Cu2HgSiSe4(110) (Pmn2_1) deposited on CaO(100) (Fm-3m) was studied in r2SCAN+rVV10 with HSE06 band edges, where its valence offset (film less substrate) equals 1.09 eV and its conduction offset (film less substrate) equals -3.19 eV.
Si(001) covered by Ru2Si, with interfacial Li was studied in r2SCAN, where its interface energy equals -0.34 J/m².
GaAs(110) covered by Sc2Sb was studied in r2SCAN, where its interface energy equals -0.67 J/m².
MgS(100) (Fm-3m) deposited on KErTe2(11-20) (R-3m) was studied in r2SCAN+rVV10 with HSE06 band edges (remark: 4f levels left out), where its valence offset (film less substrate) equals -1.67 eV and its conduction offset (film less substrate) equals 0.52 eV.
CuInSe2(110) (I-42d) deposited on AlInAs2(100) (P-4m2) [zincblende (110)] was studied in r2SCAN+rVV10 with HSE06 band edges (remark: not checked against measurements), where its valence offset (film less substrate) equals -0.14 eV and its conduction offset (film less substrate) equals -0.80 eV.
Within r2SCAN+rVV10, Fm-3m ZrO2(110) on R-3c Cr2O3(01-12) is found to have a work of separation of 2.17 J/m², a shortest distance across of 1.92 Å and an interface dipole of -0.98 eV.
Within r2SCAN, crystalline Nb3HfC4 on amorphous HfSiO4 with 4.5 O/nm² between them (remark: a learned potential made the glass) is found to have a work function of the parted electrode of 4.835 eV.
Pm-3m YPd3(100) on Pnma Mg2SiO4(101) was studied in r2SCAN+rVV10, where its shortest distance across equals 2.30 Å and its interface dipole equals 1.91 eV.
AuSn4(010) (Ccce) on CdS(10-10) (P6_3mc) was studied in r2SCAN+rVV10, where its shortest distance across equals 2.62 Å and its interface dipole equals -0.54 eV.
the TiAl(101)/HfO2(001) (baddeleyite structure) interface was studied in r2SCAN+rVV10 (remark: this method failed a lab check: a work of adhesion's change between two substrates), where its work of separation equals 1.86 J/m², its work of adhesion (at most twice the metal's surface energy) equals 1.86 J/m² and its contact angle equals 95 degrees.
I-42d CdSnP2(110) on I-42d CuAlTe2(110), fit 3 was studied in HSE06 (remark: this method missed its lab check), where its valence offset (film less substrate) equals -0.35 eV and its conduction offset (film less substrate) equals -1.26 eV.
amorphous Ga0.8Sr0.2O1.4 on 4H-SiC was studied in dielectric-dependent PBE0 (remark: a learned potential made the glass), where its computed insulator gap equals 5.156 eV.
Within r2SCAN+rVV10, the Ag(111)/CaSnO3(001) (orthorhombic perovskite type) interface (remark: this method failed a lab check: a work of adhesion's change between two substrates) is found to have a work of separation of 1.00 J/m², a work of adhesion (at most twice the metal's surface energy) of 1.00 J/m² and a contact angle of 101 degrees.
ErAs(100) (Fm-3m) on As2Te3(100) (C2/m) was studied in r2SCAN+rVV10 (remark: this method failed a lab check: work of separation), where its work of separation equals 0.42 J/m².
TiSi2(021) (Cmcm) on Pd3S(001) (Cmcm) was studied in r2SCAN+rVV10, where its work of separation equals 3.07 J/m², its shortest distance across equals 2.26 Å and its contact potential equals 0.14 eV.
Within r2SCAN+rVV10 with HSE06 band edges, DyCl3(001) (Cmcm) deposited on BaTiO3(100) (Amm2) (remark: 4f levels left out) is found to have a valence offset (film less substrate) of -1.57 eV and a conduction offset (film less substrate) of -0.30 eV.
the 2D heterostructure HfS2/Mo0.75W0.25Se2 was studied in r2SCAN+rVV10, where its binding energy equals 15.59 meV/Å², its spacing equals 3.442 Å and its interface dipole equals 0.06 eV.
In0.5Al0.5As0.625Sb0.375/InAs, strained to InAs (001) was studied in HSE06 with spin–orbit coupling, where its electron barrier from the first layer into the second equals -0.782 eV, its hole barrier from the first layer into the second equals 0.089 eV, its computed first layer's gap equals 0.993 eV and its computed second layer's gap equals 0.300 eV.
Within r2SCAN with hybrid band edges, 4H-SiC covered by a-La0.8Hf0.2O0.97N0.42 (remark: a learned potential made the glass) is found to have a hole barrier of 0.441 eV.
the NiSi(001) (Pnma)/Al2O3(01-12) (R-3c) interface was studied in r2SCAN+rVV10 with HSE06 band edges (remark: this method failed a lab check: a barrier's change between two metals on one substrate), where its electron barrier equals 3.81 eV and its hole barrier equals 4.39 eV.
Within r2SCAN+rVV10, the NbC(100)/ML WSSe (S side down) contact is found to have a unrelaxed work of separation of 0.665 J/m², a spacing of 2.984 Å, a work function of the contact of 3.741 eV and a change of vacuum level on adding the sheet of -0.191 eV.
KDyS2(10-11) (R-3m) on As2Te3(001) (C2/m) was studied in r2SCAN+rVV10, where its work of separation equals 0.41 J/m², its shortest distance across equals 3.21 Å and its interface dipole equals -1.08 eV.
Within r2SCAN+rVV10 with HSE06 band edges, Pm-3n W(110) on Pm-3m SrZrO3(110) (remark: this method failed a lab check: a barrier's change between two metals on one substrate) is found to have an electron barrier of 1.14 eV and a hole barrier of 3.71 eV.
Al2O3(100) (C2/m) on SrBi2Ta2O9(100) (Cmc2_1) was studied in r2SCAN+rVV10, where its shortest distance across equals 1.91 Å and its interface dipole equals -0.29 eV.
Within r2SCAN+rVV10, YScO3(001) (Pnma) on Ta(110) (Im-3m) (remark: this method missed its lab check) is found to have a static permittivity of the film along the normal of 23.9.
Within r2SCAN+rVV10, K2Te(110) (Fm-3m) on BaO2(001) (I4/mmm) is found to have a work of separation of 0.30 J/m², a shortest distance across of 2.67 Å and an interface dipole of 0.09 eV.
Within r2SCAN with HSE06 band edges, InAs(001) covered by Mo3Si (remark: this method failed a lab check: a barrier's change between two contacts on one III–V crystal; this method failed a lab check: a barrier's change between two nitrides or other such compounds on Si or Ge) is found to have an electron barrier of -0.36 eV and a hole barrier of 0.61 eV.
Si-site P at the interface of TiSi2(010) (C54 structure) with silicon (001) (1.35×10¹⁴ atoms/cm²) was studied in HSE06 (remark: a nearly equal site gives another shift; an idealized interface; the same calculation in r2SCAN failed its lab check), where its shift of the electron barrier (doped less clean) equals 0.00 eV.
Within r2SCAN+rVV10, the 2D heterostructure Sb2Te3/ZrSe3 is found to have a binding energy of 15.61 meV/Å², a spacing of 3.562 Å and an interface dipole of -0.038 eV.
Rh(111) on WSi2(110) (molybdenum disilicide structure) was studied in r2SCAN+rVV10 (remark: this method failed its lab check), where its work of separation equals 5.36 J/m², its work of adhesion (at most twice the metal's surface energy) equals 5.34 J/m² and its contact angle equals 0 degrees.
Within r2SCAN+rVV10, the In(101)/ZnAl2O4(001) (spinel type) interface (remark: this method failed a lab check: a work of adhesion's change between two substrates) is found to have a work of separation of 0.50 J/m², a work of adhesion (at most twice the metal's surface energy) of 0.50 J/m² and a contact angle of 91 degrees.
Sc3CoC4 on 4H-SiC(000-1) was studied in r2SCAN, where its interface energy equals 1.56 J/m².